First-principles data

In3SbSeS2 in P3m1 by HSE -> calculated smallest direct gap 0.21 eV